Computed values

At the harmonic transition-state theory on RPBE//rev-vdW-DF2 level, CH3C(C)CH* → CH3CCH* + C* on Al/Ni-terminated NiAl(110) shows a log10 of the forward rate coefficient in s⁻¹ at 200 °C of 2.2, a log10 of the forward rate coefficient in s⁻¹ at 300 °C of 4.1, a log10 of the forward rate coefficient in s⁻¹ at 400 °C of 5.5 and a log10 k_b (s⁻¹ per site, unit coverages) at 300 °C of 4.4.

According to HSE06 on r²SCAN geometries, an O atom (bonded to 1 In, 1 Ga and 2 Zn; 3.75 Å from the defect) at an O vacancy (charge +2; the missing O was bonded to 3 Ga; nearest metals Ga at 1.7 Å, Ga at 2.1 Å, Ga at 2.7 Å, Ga at 2.7 Å and In at 3.3 Å) in melt-quenched amorphous InGaZnO4 (quench rate 3 K/ps) (remark: such values missed their lab check; a learned potential made the glass; includes a lasting rearrangement of the glass) has a nuclear quadrupole coupling constant C_Q of ¹⁷O of -3.35 MHz.

According to r²SCAN+rVV10, the reaction Ru(tmm)(CO)3 → Ru(tmm)(CO)2* + CO* (Ru(tmm)(CO)3 = tricarbonyl(trimethylenemethane)ruthenium) at a full inhibitor layer of hexafluoroacetylacetone (enol) (bound by Hhfac → C5HO2F6* + ½ H2; 2.8 per nm²), less one molecule per cell, on bare TiN(100) (1.78 nm² cell) (remark: not checked against measurements; its electronic state is in doubt; the inhibitors move aside, over an unknown barrier) has an apparent barrier (transition state vs. separated reactants) of 0.57 eV, an E_a from the adsorbed state of 1.40 eV, a shift of the transition-state energy by the inhibitor, inhibited less uninhibited surface, each at its best site of 1.34 eV and a reaction energy from the separated reactants to the adsorbed products of 0.29 eV.

According to r²SCAN+rVV10, a nonpolar o-phase (Pbcn) ZrO2 (001) film with 6 layers of metal ions and vacuum on both sides (indexed on a 5.0 × 5.6 × 5.2 Å cell, with 2 H2O taken up on each face per 28 Å² cell) (remark: not checked against measurements; the Pbcn crystal isn't quite a minimum; it may have no barrier to the lower form; sensitive to the arrangement of H; only metastable) has an absolute electrostatic potential energy difference between the vacuum regions on either side of the slab of 0.00 eV.

According to transition-state theory on r²SCAN+rVV10 (no better than guessing on published processes), the initial uptake of (benzene)(1,3-cyclohexadiene)ruthenium after the inhibitor acetic acid (100 Pa; a full layer wherever it stays) on pair of bare Ru(0001) and, as its reference, amorphous SiO2 with 4.1 OH/nm² (precursor at 10 Pa) (remark: this method missed its lab check on sticking probabilities; first steps on ideal surfaces, not a film's selectivity; one patch of a glass that a learned potential made; the slab has a lower form; this approach missed its lab check on selectivity; uptake on Ru(0001) is rough; uptake on SiO2 may be too low) has a log10 of the ratio of the uptake rate on Ru(0001) to that on SiO2 at 150 °C of -8.8.

According to PBE0-D3(BJ)//ωB97X-D3(BJ), the gas-phase dissociative electron attachment e⁻ + InH2(NEt2) → InH2⁻ + NEt2 (remark: not checked against measurements) has a thermochemical threshold E_th(0 K) of 1.19 eV.

At the r²SCAN+rVV10//rev-vdW-DF2 level, the transfer of one H atom from SiH3N(C(CH3)(NCH(CH3)2))(CH(CH3)2)* to the Si-terminated NiSi2(111) surface, leaving SiH2N(C(CH3)(NCH(CH3)2))(CH(CH3)2)* (remark: the same calculation in rev-vdW-DF2 missed its lab check) shows an E_TS − E_IS, with the adsorbed reactant as initial state of 0.66 eV and a transition-state level on the energy profile, with the gas-phase reactant as zero of -0.02 eV.

According to HSE06-D3(BJ)//r²SCAN+rVV10, the reaction Y* + F* + HCl(g) → YCl* + HF(g) at a top Y atom (originally bonded to 8 F) on YF3(010) slab (1.66 nm² cell) (remark: not checked against measurements) has an energy of reaction for ligand uptake of 0.00 eV.

At the harmonic transition-state theory on RPBE//rev-vdW-DF2 level, the Langmuir–Hinshelwood step AlH(CH3)2* + Ti(N(CH3)2)2Cl2* → AlH(CH3)2Cl* + Ti(N(CH3)2)2Cl* on the Al-terminated Al3Ti(110) facet (remark: the program warned about an electronic state) shows a base-10 logarithm of the per-site forward rate constant in s⁻¹ at 200 °C and unit coverages of 5.5, a base-10 logarithm of the per-site forward rate constant in s⁻¹ at 300 °C and unit coverages of 6.9, a base-10 logarithm of the per-site forward rate constant in s⁻¹ at 400 °C and unit coverages of 7.8 and a log10 k_b (s⁻¹ per site, unit coverages) at 300 °C of 4.4.

According to ωB97M-V//r²SCAN+rVV10, HBr adsorbed on a bare AlN(10-10) slab (coverage 1.08 per nm², reacted: split into Br (on Al) and H (on N), 1 Br-H bond opened) (remark: not checked against measurements; other products may be lower) has a reactive adsorption energy from the gas (negative if exothermic) of -3.52 eV.

According to r²SCAN with spin–orbit coupling + Boltzmann transport with a constant relaxation time, CsCl-type RhGa (r2SCAN structure) (remark: the same calculation in r2SCAN missed its lab check on Hall coefficients for a constant mean free path; the mean Hall coefficient's sign depends on the scattering that is assumed) has an ordinary R_H at 295 K (low-field limit, negative if electron-like) of 0.658 ×10⁻¹⁰ m³/C.

According to DFT-HSE06, As incorporated on the O sublattice (As(O)) in alpha-tin monoxide has a nearest-neighbour As–Sn distance, charge state -1 of 2.58 Å and a Δr(As) from the lattice site, q = -1 of 0.08 Å.

At the r²SCAN+rVV10 level, pseudomorphic V on Cu(111) (2 monolayers) shows a WF of 5.46 eV, a shortest distance between the first layer and substrate Cu atoms of 2.63 Å, a QTAIM (Bader) charge per atom of the first layer of 0.25 e, a size of the outermost atomic layer's Hirshfeld spin moment, per atom of 0.00 Bohr magnetons and a d-band center (ε_d) of the topmost layer relative to E_F of 0.70 eV.

According to rev-vdW-DF2 on r²SCAN+rVV10 geometries, the reaction Si-O + HF → Si-F + H-O of one molecule with one Si-O bond in densified glassy SiO2 (mean over 3 typical bonds) (remark: the same calculation in r2SCAN+rVV10 missed its lab check on reaction energies; the glass is a bond-switching model; at some sites the attacked bond doesn't fully break) has a product-state energy with the free molecule plus empty glass as the zero of energy (negative = more stable) of 0.52 eV.

According to harmonic transition-state theory on RPBE//rev-vdW-DF2, Al(acac)Cl2* → Al(acac)Cl* + Cl* on the Al/Sc-terminated Al3Sc(111) surface (acac: acetylacetonate) has a log10 of the forward rate coefficient in s⁻¹ at 200 °C of 9.2, a log10 of the forward rate coefficient in s⁻¹ at 300 °C of 9.8, a log10 of the forward rate coefficient in s⁻¹ at 400 °C of 10.3, a log10 k_b (s⁻¹ per site, unit coverages) at 300 °C of 7.4 and a reactive sticking coefficient at 300 °C (log10) of -10.3.

At the r²SCAN+rVV10//rev-vdW-DF2 level, the reaction SiI3N(C(CH3)(NCH(CH3)2))(CH(CH3)2)* → SiI2N(C(CH3)(NCH(CH3)2))(CH(CH3)2)* + I* on Si-terminated CoSi2(111) (remark: not checked against measurements; a lower, chelated state may have been missed) shows a ΔE_r (each adsorbed species calculated separately) of -2.53 eV.

At the harmonic transition-state theory on optB88-vdW//rev-vdW-DF2 level, the surface reaction CH3C(C)C(CH)(CH3)O_ads → CH3C(C)C(C)(CH3)O_ads + H_ads on single-crystal Ru(0001) (remark: the same calculation in rev-vdW-DF2 missed its lab check on barriers) shows a log10 of the forward rate coefficient in s⁻¹ at 200 °C of 10.7, a log10 of the forward rate coefficient in s⁻¹ at 300 °C of 11.2, a log10 of the forward rate coefficient in s⁻¹ at 400 °C of 11.5 and a log10 k_b (s⁻¹ per site, unit coverages) at 300 °C of 7.5.

According to HSE06 ΔSCF on r²SCAN+rVV10 geometries, an N atom (in C6H16NSi; bonded to 2 C and Si) of reacted SiH3(NiPr2) (split into C6H16NSi (on O) and H (on Hf)) on bare monoclinic HfO2(-111) (coverage 0.76 per nm²) (remark: its lab check passed, but had no case like this; other products may be lower) has an E_B(N 1s) (adsorbate-free surface E_vac = 0, calibrated to one experimental line) of 403.65 eV.

According to RPBE, a single Ag adatom on the Cu(100) surface (unreacted with the surface) (remark: the same calculation in r2SCAN+rVV10 missed its lab check) has an E_b = E_slab + E_atom − E_slab+atom of 1.89 eV.

At the rev-vdW-DF2 level, cyclo[CH2CH2CH2CH2CH2](ads) on Co(0001) shows a max. C-C bond length (adsorbate) of 1.55 Å.

According to r²SCAN ΔSCF on r²SCAN+rVV10 geometries, a C atom (bonded to H, O and 2 C) of intact adsorbed AlMe2(OiPr) on am-Al2O3 with a surface OH concentration of 7.2 per nm² (coverage 0.90 per nm²) (remark: its lab check passed, but had no case like this; one small patch, and a learned potential made the glass; the surface is metastable, as it has a lower form; a bond of the surface opens) has an E_B(C 1s) (adsorbate-free surface E_vac = 0, calibrated to one experimental line) of 291.64 eV.

According to transition-state theory on r²SCAN+rVV10, the reaction N-H* + Ru(tmm)(CO)3 → N-Ru(CO)3(tmm·H)* (Ru(tmm)(CO)3 = tricarbonyl(trimethylenemethane)ruthenium) at a full inhibitor layer of butanal (bound by butanal → C4H8O*; 0.9 per nm²) on amorphous Si3N4 with 4.3 NH2 and 4.3 NH per nm² (1.16 nm² cell, gas at 10 Pa) (remark: not checked against measurements; from a constrained structure, not a true saddle; its edge-sharing tetrahedra may be unusually reactive; one patch of a glass that a learned potential made; the product can fall back, so it assumes a further step that takes 1 s; the slab has a lower form; the true top may be higher; with estimated vibrations) has a common logarithm of the net per-site reaction rate in s⁻¹ at 150 °C, competition from other reactions ignored of -9.9, a common logarithm of the net per-site reaction rate in s⁻¹ at 250 °C, competition from other reactions ignored of -10.6 and a common logarithm of the net per-site reaction rate in s⁻¹ at 350 °C, competition from other reactions ignored of -11.1.

At the r²SCAN+rVV10 level, N-substituted o-ZrO2 (Pca2₁, polar) with N on 3.12% of anion sites and compensating vacancies on 1.56% of O sites ((111) film at +2% biaxial strain, Zr32O61N2 cell, single domain, axis 1 the long one and 3 along the polarization as counted from fluorite) (remark: not checked against measurements) shows a piezoelectric strain coefficient d33,f of a clamped thin film, normal to the film plane of 0.22 pm/V.

At the RPBE//rev-vdW-DF2 level, the reaction Rh(acac)3* → Rh(acac)2* + acac* on Rh(111) precovered with 2.5 CH3 per nm² (1.57 nm² cell, acac: acetylacetonate) (remark: the layer rearranges into a higher form than its reference, and a lower one may exist; the search may have missed a lower arrangement of the layer; DFT didn't follow the whole path; the saddle is mainly another motion than the bond's breaking; the reactant is unbound in this method, so this means little) shows an E_TS − E_IS, with the adsorbed reactant as initial state of 1.16 eV.

According to rev-vdW-DF2, atomic B adsorbed on Mo(111) (remark: this method missed its lab check) has a formation energy referenced to gas-phase BH3 and H2 of -1.20 eV.

According to ωB97M-V/C-PCM//B3LYP-D4 with no outer waters and a literature proton hydration energy, C2H4N3⁺ = C2H3N3 + H⁺ in aqueous solution (ligand, in any protonation state: 1,2,3-triazole) (remark: the same calculation in ωB97M-V/SMD missed its lab check) has an acid dissociation exponent at 25 °C of -3.8.

According to DFT-r2SCAN, polar o-phase (Pca21) HfO2 containing uncompensated O vacancies at a site concentration of 1.56% ((001) film at +2% biaxial strain, Hf32O63 cell) (remark: not checked against measurements) has a cell length a of 5.349 Å, a cell length b of 5.130 Å and a c-axis length of 4.996 Å.

At the HISS level, O interstitial in amorphous In-Ga-Zn-O (In:Ga:Zn = 1:4:1) (at a site where it rests at charge 0 as a peroxide ion, with O bonded to Ga at 1.90 Å, Zn at 2.00 Å, and O bonded to Ga at 2.00 Å, Ga at 2.18 Å, Fermi level at the conduction band minimum, against ½O2) (remark: a learned potential made the glass; not checked against measurements, and a related check on crystals missed; one site in one model) shows an energy required to form the defect in charge state 0 of 1.51 eV and an energy required to form the defect in charge state -2 of -3.07 eV.

According to LAK + defect scattering theory, Mo on the Al site (Mo(Al)) in rhombohedral Al5Mo (R-3c) (the 12c Al site) (remark: not checked against measurements) has a direction-averaged residual resistivity per atomic percent in the dilute limit of 48.6 μΩ cm per at.%.

At the r²SCAN+rVV10 level, Sc-doped polar orthorhombic ZrO2 (Pca2₁) with Sc on 6.25% of cation sites and charge-compensating vacancies on 1.56% of O sites ((111) film at 0% biaxial strain, one quasi-random Zr30Sc2O63 cell, uniform polarization reversal with the polar and spacer layers swapping roles) shows a volume per cation site at the transition state of 33.81 Å^3 and a computed band gap (at the transition state) of 4.21 eV.

According to LDA on r²SCAN+rVV10 geometries, the 4-cation-layer free-standing (0001) slab of hexagonal wurtzite ZnO (P63mc) (2×2 cell, with 1 × (O²⁻ added on the positive face and O²⁻ taken off on the negative face) per 36 Å² cell) (remark: not checked against measurements) has a surface energy γ (mean of both faces) of 1.64 J/m2, an excess energy over wurtzite bulk (P63mc) of 463.2 meV per cation and a vacuum level difference between the polar faces (positive minus negative) of -0.14 eV.

According to scalar-relativistic r²SCAN, a pair of neutral Ne and Ti atoms in vacuum (lowest electronic state found, positive if the Ti end is positive) has a dipole moment at a separation of 2.6 Å of -0.83 D and a dipole moment at a separation of 2.8 Å of -0.60 D.